First-principles data

Within r2SCAN with HSE06 band edges, a germanium monovacancy in monoclinic CaGe4O9 in C2, No. 5 (4c position, (x, y, z) = (0.22, 0.29, 0.32)) (remark: further charges may be stable) is found to have a trap level E_t − E_v (2+/3+) of 1.42 eV, a trap depth E_c − E_t (2+/3+) of 3.74 eV, a trap level E_t − E_v (0/2+) of 2.21 eV, a trap depth E_c − E_t (0/2+) of 2.95 eV, a trap level E_t − E_v (-/0) of 2.84 eV and a trap depth E_c − E_t (-/0) of 2.33 eV. Within hybrid DFT (HSE06), the oxygen self-interstitial in 2H-CuAlO2 is found to have a trap level E_t − E_v (0/+) of 0.55 eV, a trap depth E_c − E_t (0/+) of 2.94 eV, a trap level E_t − E_v (-/0) of 1.95 eV, a trap depth E_c − E_t (-/0) of 1.55 eV, a trap level E_t − E_v (2-/-) of 2.35 eV and a trap depth E_c − E_t (2-/-) of 1.15 eV.